Calculated properties

crystal  space group  case  theory  remark  result
oxidative addition [Rh(Me-amd)(CO)] + SiH₄ → [RhH(Me-amd)(SiH₃)(CO)] in the gas phase  -  Me-amd: N,N'-dimethylacetamidinate  PBE0-D3(BJ)//ωB97X-D3(BJ)  the same calculation in ωB97M-V missed its lab check on transition metals' reaction enthalpies; the bond is only partly broken in the product  ΔrH(298 K) -165.8 kJ mol⁻¹
Rh(CH₂CHCH₂)₃ on CH₂CHCH₂-precovered Rh(111) (3.2 CH₂CHCH₂/nm²)  -  1.57 nm² cell  r²SCAN+rVV10//rev-vdW-DF2  the same calculation in rev-vdW-DF2 missed its lab check on clean surfaces; it may split as it lands; the slab's lower magnetic state isn't used; it binds differently on the clean surface  change in adsorption energy relative to the clean surface (positive = weaker binding) 1.10 eV
cyclo[CCCH₂CH₂CHCHCHCH₂]* → cyclo[CCCH₂CHCHCHCHCH₂]* + H* on Al/Ir-terminated IrAl(110)  -  -  rev-vdW-DF2  -  breaking C-H bond distance at the TS 1.52 Å; magnitude of the imaginary vibrational wavenumber at the saddle point, slab kept rigid 428 cm⁻¹; net atomic Bader charges summed over the adsorbate in the transition state -0.98 e; ZPE(TS) − ZPE(reactant state) -0.16 eV
Ru(chd)(CO)3 adsorbed on Ru/Si-terminated CsCl-type RuSi(110)  -  chd: 1,3-cyclohexadiene  rev-vdW-DF2  -  length of the longest Ru-C bond within the adsorbed species 2.24 Å; longest C-C bond length in the adsorbate 1.53 Å; length of the C–O bond in the adsorbed state 1.15 Å
amorphous SiO₂ with 4.1 OH groups per square nanometer  -  reaction O-H* + SiMe3(NMe2) → O-SiMe2(NMe2)* + CH4 (first ligand exchange), 1.45 nm² cell  rev-vdW-DF2//r²SCAN+rVV10  not checked against measurements; one patch of a glass that a learned potential made  adsorption energy before reaction (negative if bound) -1.01 eV; E_rxn (separated products vs. separated reactants) -1.75 eV; E(separated products, best site found) − E(separated reactants) -2.10 eV; E(adsorbed products) − E(separated reactants), before desorption -1.93 eV; E_des of the gaseous product 0.18 eV
H1 Ni2  P3̄m1, #164  -  RPBE//rev-vdW-DF2  not checked against measurements  harmonic formation enthalpy at 298 K relative to solid Ni and gaseous H₂ at 1 bar 0.043 eV/atom
anatase TiO2 with 2 Al for Ti and 1 O vacancy in 12 formula units  -  lowest arrangement found, stress-free, space group C2/m, the ideal anatase cell's axes a ≤ b, single domain at 0 K and fixed strain  DFT-LDA  the same calculation in r2SCAN+rVV10 missed its lab check  εr along b between E = −1 and +1 MV/cm 35.4; field-induced polarization along b at 1 MV/cm 3.05 μC/cm²; energy storage density at 1 MV/cm along b 1.52 J/cm³
solid Ga(MeCN)Cl3  -  molecular crystal, space group P21/c  rev-vdW-DF2  -  average Ga–Cl bond length 2.168 Å; average Ga–N bond length 1.969 Å; closest approach of chlorine and hydrogen atoms in different molecules 2.80 Å; minimum intermolecular Cl–Cl distance 3.58 Å; closest approach of chlorine and carbon atoms in different molecules 3.54 Å; closest approach of gallium and carbon atoms in different molecules 4.18 Å
amorphous InGaZnO4 (cooled at 3 K/ps)  -  In atom (bonded to 6 O at 2.09 to 2.31 Å), defect-free, quenched sample 2  HSE06 on r²SCAN geometries  such values missed their lab check, which had only other elements; a learned potential made the glass  nuclear quadrupole interaction constant C_Q(¹¹⁵In) -194 MHz
an O vacancy near the interface of Al2O3 on Si(001)  -  2.8 Å into the amorphous Al2O3 from interface 1, the upper (001) face of Si against Al2O3, at a site bonded to 3 Al  r2SCAN meta-GGA  one site in one model; a nearby site is lower; a lower state of another sort isn't counted; a lower structure may be missing; the same calculation in HSE06 missed its lab check  +2/0 trap level above the silicon valence band edge 0.57 eV
amorphous Ga-Zn-O with Ga:Zn = 5:1  -  O vacancy holding two H (charge +1; as two H on metals; the missing O was bonded to 2 Ga and 2 Zn; nearest metals Ga at 2.0 Å, Zn at 2.0 Å, Zn at 2.3 Å, Ga at 2.4 Å and Ga at 3.3 Å)  LAK on r²SCAN geometries  not checked against measurements; a learned potential made the glass; this form is never the stable one in HSE06  standard deviation of the complete electron paramagnetic resonance line shape from hyperfine coupling to indium, gallium and hydrogen nuclei 15.7 mT; overall ESR hyperfine broadening from In, Ga and H nuclei (standard deviation σ, single dominant nucleus excluded) 6.4 mT; unpaired-spin participation ratio relative to the cell size (about 170 atoms) 0.037
V_O defect in the vicinity of the polar-face 4H-SiC/nitrided SiO₂ interface  -  0.6 Å into the amorphous SiO2 from interface 2, the C face, (000-1), of 4H-SiC against nitrided SiO2, at a site bonded to 1 C + 1 Si  HISS  one site in one model; one charge is only metastable; the same calculation in HSE06 missed its lab check  0/-1 trap level above the valence band edge of 4H-SiC 5.51 eV; 0/-2 trap level above the valence band edge of 4H-SiC 4.84 eV; -1/-2 trap level above the valence band edge of 4H-SiC 4.17 eV